First-principles data

TaCrCN [P3m1] by SevenNet-0 (machine-learned potential) (remark: without LO-TO splitting) -> top optical phonon 499 cm-1
SnSi5C6 [#5], under 10 GPa by LDA -> hole mass (harmonic mean over directions) 0.556 m_e
CdBiSbTe4, two-dimensional (2D) nanosheet, at the lattice parameters of MnBiSbTe4 by GGA-PBEsol -> electron affinity 4.32 eV
PdCuAuSn [#25], -1.2% (100) biaxial strain by MACE-MPA-0 (machine-learned potential) -> volume 16.7 Å³/atom